According to GGA-PBE, a two-dimensional (2D) nanosheet of BiSbSeTe2 (biaxially strained in plane by +1%) (remark: doubtful) has an electron affinity of 4.5 eV.
According to HSEsol, a two-dimensional (2D) nanosheet of HfS2 has an electron affinity of 5.0 eV.
According to GGA-PBEsol, a two-dimensional (2D) nanosheet of SnPtS4 has an electron affinity of 5.0 eV.
According to LDA, a sheet of InSe has an electron affinity of 4.5 eV.
According to HSE, a sheet of ScTeCl has an electron affinity of 4.6 eV.
At the HSE06@PBE level, a two-dimensional (2D) nanosheet of HgSbSeS2 (biaxially strained in plane by +1.6%) shows an electron affinity of 4.5 eV.
At the BLYP level, a two-dimensional (2D) nanosheet of As2SeTe2 shows an electron affinity of 3.7 eV.
According to PW91, a two-dimensional (2D) nanosheet of ordered W0.5Mo0.5Se2 has an electron affinity of 5.0 eV.
At the PW91 level, a two-dimensional (2D) nanosheet of Mo3Se5S (biaxially strained in plane by +1.5%) (remark: doubtful) shows an electron affinity of 4.3 eV.
According to PBE0@PBE, a sheet of SnPt2S2Te3Se (-1.2% uniaxial strain along a shortest lattice vector) (remark: doubtful) has an electron affinity of 3.8 eV.
At the GGA-PBEsol level, a sheet of GeSb2Se2Te2 (+1.5% biaxial strain in its plane) (remark: doubtful) shows an electron affinity of 5.5 eV.
According to PBEsol+SOC, a two-dimensional (2D) nanosheet of HfSSe has an electron affinity of 5.2 eV.
At the WC level, a two-dimensional (2D) nanosheet of ZrPtSe2Te2 (biaxially strained in plane by +1.5%) (remark: doubtful) shows an electron affinity of 4.6 eV.
According to rSCAN, a two-dimensional (2D) nanosheet of ScSbSe2Te (remark: doubtful) has an electron affinity of 5.0 eV.
According to LDA, a two-dimensional (2D) nanosheet of BiSbTe3 (biaxially strained in plane by +3%) has an electron affinity of 5.0 eV.
According to GGA-PBE, a two-dimensional (2D) nanosheet of TiPtS2Te2 (lattice fixed to that of ZrPtS2Te2) (remark: doubtful) has an electron affinity of 4.6 eV.
According to LAK, a two-dimensional (2D) nanosheet of Sb2Se3 has an electron affinity of 4.0 eV.
At the r²SCAN level, a sheet of HfZrSe4 shows an electron affinity of 5.1 eV.
At the WC level, a two-dimensional (2D) nanosheet of Sn2NBr (uniaxial ΔL/L0 = +0.8% along the in-plane direction orthogonal to a shortest lattice vector) shows an electron affinity of 4.9 eV.
At the GGA-PBEsol level, a two-dimensional (2D) nanosheet of SnMgO2 (lattice fixed to that of SnCdO2) (remark: doubtful) shows an electron affinity of 2.0 eV.
According to LDA+U, a two-dimensional (2D) nanosheet of YCl3 has an electron affinity of 3.6 eV.
At the GGA-PBEsol level, a sheet of SnAsSe3 (+2.4% uniaxial strain in its plane, at right angles to a shortest lattice vector) shows an electron affinity of 4.6 eV.
According to r²SCAN, a two-dimensional (2D) nanosheet of Sn2ZrPtS4Se4 (uniaxial ΔL/L0 = +3% along the in-plane direction orthogonal to a shortest lattice vector) has an electron affinity of 5.5 eV.
According to HSE, a two-dimensional (2D) nanosheet of GeSc2Te4 has an electron affinity of 4.2 eV.